Calculated properties

In5Ga3As8 [Pmm2] (Pmm2 order with 38% unlike pairs) was studied in SCAN+rVV10 (remark: doubtful: it includes the strain energy of another functional's geometry), where its ΔE_f equals -0.3 eV atom⁻¹.
Within r²SCAN, orthorhombic LiAlZr₂O₆ [Pmm2] is found to have a ΔE_f of -3.1 eV atom⁻¹.
tetragonal Pd₄CoNi₄ [I4/mmm] was studied in SevenNet-0 (machine-learned potential), where its ΔE_f equals 0.1 eV atom⁻¹.
Within MACE-MPA-0 (machine-learned potential), trigonal Mn₃Co₄Pt₃ [P3m1] is found to have a ΔE_f of 0.0 eV atom⁻¹.
orthorhombic TaZr₃Co₄ [Pmmm] was studied in PBEsol, where its ΔE_f equals -0.3 eV atom⁻¹.
Within HSE06, rhombohedral LaCdPO [R3̄m] (remark: doubtful: it includes the strain energy of another functional's geometry) is found to have a ΔE_f of -1.9 eV atom⁻¹.
trigonal TiNiCl₆ [P3̄1m] was studied in r²SCAN+rVV10, where its ΔE_f equals -1.5 eV atom⁻¹.
Within r²SCAN, tetragonal AgAuCu₂In₈ [I4/mmm] is found to have a ΔE_f of -0.1 eV atom⁻¹.
Within optB88-vdW, LaPtSnSi [Cmcm] is found to have a ΔE_f of -0.9 eV atom⁻¹.
Within PBEsol, BeCdHgTe3 [P3m1] is found to have a ΔE_f of -0.2 eV atom⁻¹.
Sr2GaSiAs [P21/m] was studied in r²SCAN, where its ΔE_f equals -0.8 eV atom⁻¹.
monoclinic La₂Sc₄Sb₂S [Cm] was studied in r²SCAN, where its ΔE_f equals -1.0 eV atom⁻¹.
Within HSE06, tetragonal LiTiPb₂O₆ [I4/m] (remark: doubtful: it includes the strain energy of another functional's geometry) is found to have a ΔE_f of -1.5 eV atom⁻¹.
CsScS2 [R-3m] was studied in PBEsol, where its ΔE_f equals -1.8 eV atom⁻¹.
epsilon-InSe [P6̄m2] was studied in HSE06+D3(BJ) (remark: doubtful: it includes the strain energy of another functional's geometry), where its ΔE_f equals -0.6 eV atom⁻¹. When InSe (phase not stated) is measured, the formation enthalpy is -28 kcal/mol (298 K).
cubic MgZr₃C [Pm3̄m] was studied in r²SCAN, where its ΔE_f equals -0.4 eV atom⁻¹.
Within PET-OMat-S (machine-learned potential), Ru5Pd2Si2Ge2 [P3m1] is found to have a ΔE_f of -0.2 eV atom⁻¹.
hexagonal Zr₆RuTeSe [P6̄] was studied in revTPSS (remark: doubtful: it includes the strain energy of another functional's geometry), where its ΔE_f equals -0.7 eV atom⁻¹.
Within N12, rhombohedral Hf₅Ti₂N₃ [R3̄m] is found to have a ΔE_f of -1.0 eV atom⁻¹.
Within HSE06, rhombohedral Ti₂PtNiGe₂ [R3m] (remark: doubtful: it includes the strain energy of another functional's geometry) is found to have a ΔE_f of -0.9 eV atom⁻¹.
Within r²SCAN, tetragonal Rb₂Sc₂Bi₂S [I4/mmm] is found to have a ΔE_f of -1.2 eV atom⁻¹.
Within LDA, tetragonal Sr₂CdH₆ [I4/mmm] is found to have a ΔE_f of -0.5 eV atom⁻¹.
tetragonal Ti₈AgAuIn₆ [I4/mmm] was studied in MACE-MPA-0 (machine-learned potential), where its ΔE_f equals -0.2 eV atom⁻¹.
tetragonal MgAt₂ [I4̄2d] was studied in optB86b-vdW (remark: doubtful: it includes the strain energy of another functional's geometry), where its ΔE_f equals -1.0 eV atom⁻¹.
tetragonal GaPd₆Te [P4/mmm] was studied in r²SCAN, where its ΔE_f equals -0.3 eV atom⁻¹.
CaB2O4 [Cccm] was studied in LDA (remark: doubtful: it includes the strain energy of another functional's geometry), where its ΔE_f equals -3.0 eV atom⁻¹. Measurements on CaB2O4 (Pbcn) find a formation enthalpy of -2031 kJ/mol (298 K).
tetragonal TaBAsO [P4/nmm] was studied in HSE06 (remark: doubtful: it includes the strain energy of another functional's geometry), where its ΔE_f equals -0.2 eV atom⁻¹.
Within MACE-MPA-0 (machine-learned potential), orthorhombic NiCu₆ [Fmmm] is found to have a ΔE_f of 0.0 eV atom⁻¹.
cubic Ti₃PtO [Pm3̄m] was studied in RPA@PBEsol (remark: doubtful: it includes the strain energy of another functional's geometry), where its ΔE_f equals -1.5 eV atom⁻¹.
tetragonal Sn₂CdS₃ [I4/mmm] was studied in rVV10, where its ΔE_f equals -0.6 eV atom⁻¹.
orthorhombic Al₂OTe₂ [Imm2] was studied in r²SCAN, where its ΔE_f equals -1.3 eV atom⁻¹.
rhombohedral Mg₂In₃ [R3̄m] was studied in PBEsol, where its ΔE_f equals -0.1 eV atom⁻¹.